Crystal, Symmetry, Theory, net magnetic moment μ [μB/atom]
Cu2MnZrS4, Fmm2, WC, 0.00